Computed values

[MACE-MPA-0 (machine-learned potential)] BaCu2O3 (Cmmm), neutral Cu interstitial, 36-atom cell, from the pure elements: energy of formation = 0.81 eV